DFT results

formula & system & method & remark & result \\
\hline
amorphous InGaZnO4 with 6.9 OH per nm² & C atom (in C6H17N2OZr; bonded to 3 H and C; one of 2 alike) of the adsorbed product of the step O-Zr(NEtMe)3* + H2O → O-Zr(NEtMe)2(OH)* + HNEtMe (earlier: Zr(NEtMe)4 binds at O-H and loses NEtMe as HNEtMe), coverage 0.86 per nm² & HSE06 ΔSCF on r2SCAN+rVV10 geometries & its lab check passed, but had no case like this; one small patch, and a learned potential made the glass; the surface is metastable, as it has a lower form; the product may have lower forms & C 1s core-electron binding energy (CEBE) from the adsorbate-free substrate's vacuum level on a scale anchored to one measured line 289.69 eV \\
β-Si3N4(0001) slab terminated by 6.0 NH2 and 6.0 NH per square nanometer of surface & C atom (in C5H13O2Si; bonded to 3 H and O; 2.1 Å above the adsorbate-free surface's top heavy atom) of the adsorbed product of the step N-H* + Si(nPr)(OMe)3 → N-Si(nPr)(OMe)2* + MeOH, adsorbate coverage of 0.67 per nm² & HSE06 ΔSCF on r2SCAN+rVV10 geometries & its lab check passed, but had no case like this; the product may have lower forms & C 1s core-electron binding energy (CEBE) from the adsorbate-free substrate's vacuum level on a scale anchored to one measured line 290.64 eV \\
dehydrated a-SiO2 (strained, exposed Si sites, 1.4 free OH nm⁻²) & C atom (bonded to 2 H, C and N; one of 3 alike) of intact adsorbed NEt3, adsorbate coverage of 0.69 per nm² & PBEsol ΔSCF on r2SCAN+rVV10 geometries & its lab check passed, but had no case like this; one small patch, and a learned potential made the glass; the surface is metastable, as it has a lower form & C 1s core-electron binding energy (CEBE) from the adsorbate-free substrate's vacuum level on a scale anchored to one measured line 292.05 eV \\
gaseous (benzene)(1,3-cyclohexadiene)ruthenium (Ru(C6H6)(chd)) & C atom (bonded to H, 2 C and Ru; C-C 1.41 to 1.42 Å, C-Ru 2.24 Å; one of 6 alike), one molecule in free space & r2SCAN ΔSCF on r2SCAN+rVV10 geometries & its lab check passed, but lacked some of these elements & carbon 1s ionisation energy referred to the vacuum level and calibrated against one measured line 290.29 eV; XPS chemical shift of C 1s vs. C bonded to 4 H in CH4(g) -0.55 eV; C 1s XPS shift due to initial-state effects, relative to C with 4 bonded H neighbors in CH4 vapor 1.26 eV; screening contribution to the C 1s binding energy shift with respect to C bound to 4 H atoms in gaseous CH4 -1.81 eV \\
clean (100) surface of silicon with p(2×2) ordering of buckled dimers & C atom (in C5H7O; bonded to H and 2 C) of reacted acetylacetone (enol) (split into C5H7O (on Si) and OH (on Si)), adsorbate coverage of 0.85 per nm² & r2SCAN ΔSCF on r2SCAN+rVV10 geometries & other products may be lower; less sure, as electrons probably drifted into a level that the hole pulls down & C 1s core-electron binding energy (CEBE) from the adsorbate-free substrate's vacuum level on a scale anchored to one measured line 289.65 eV \\
bare Ir(111) & C atom (in C4O4W; bonded to O and W; one of 3 alike) of reacted W(CO)6 (split into C4O4W (on Ir) and 2 × CO (on Ir)), coverage 0.98 per nm² & RPBE ΔSCF on r2SCAN+rVV10 geometries & its lab check passed, but had no case like this; other products may be lower & C 1s core-level binding energy relative to E_F (calibrated against one experimental peak) 285.30 eV \\
gaseous propionic acid (EtCOOH) & C atom (bonded to 2 O and C), one molecule in free space & PBEsol ΔSCF on r2SCAN+rVV10 geometries & - & carbon 1s ionisation energy referred to the vacuum level and calibrated against one measured line 294.87 eV; XPS chemical shift of C 1s vs. C bonded to 4 H in CH4(g) 4.03 eV \\
clean (001) face of TiSi2 in the C54 structure & C atom (in C3H9Si; bonded to 3 H and Si, and to Ti of the surface) of reacted SiMe3Cl (split into C3H9Si (on Si and Ti) and Cl (on Ti)), adsorbate coverage of 0.64 per nm² & PBEsol ΔSCF on r2SCAN+rVV10 geometries & its lab check passed, but had no case like this; the thin slab distorts; the surface is metastable, as it has a lower form; other products may be lower & C 1s core-level binding energy relative to E_F (calibrated against one experimental peak) 284.56 eV \\
bare, unpassivated NiSi(010) (space group No. 62, Pnma setting, b shortest) & C atom (bonded to 3 H and Al) of intact adsorbed AlMe2Cl, adsorbate coverage of 0.89 per nm² & r2SCAN ΔSCF on r2SCAN+rVV10 geometries & its lab check passed, but had no case like this; the thin slab distorts; the surface is metastable, as it has a lower form; at best metastable, as a reacted form is lower & C 1s core-level binding energy relative to E_F (calibrated against one experimental peak) 283.55 eV \\
O-precovered Ru(0001) (0.25 ML, hcp sites, 2×2) & C atom (in CH3; bonded to 3 H, and to Ru of the surface) of reacted HfCp2Me2 (split into C11H13Hf (on O) and CH3 (on Ru)), adsorbate coverage of 0.99 per nm² & PBEsol ΔSCF on r2SCAN+rVV10 geometries & its lab check passed, but had no case like this; other products may be lower & C 1s core-level binding energy relative to E_F (calibrated against one experimental peak) 282.70 eV \\
gaseous bis(acetylacetonato)tin (Sn(acac)2) & C atom (bonded to H and 2 C; one of 2 alike), one molecule in free space & PBEsol ΔSCF on r2SCAN+rVV10 geometries & - & carbon 1s ionisation energy referred to the vacuum level and calibrated against one measured line 289.65 eV; XPS chemical shift of C 1s vs. C bonded to 4 H in CH4(g) -1.19 eV \\
bare Ta(110) slab & C atom (in C2H5O; bonded to 3 H and C) of reacted EtOH (split into C2H5O (on Ta) and H (on Ta)), adsorbate coverage of 0.81 per nm² & RPBE ΔSCF on r2SCAN+rVV10 geometries & other products may be lower & C 1s core-level binding energy relative to E_F (calibrated against one experimental peak) 285.00 eV \\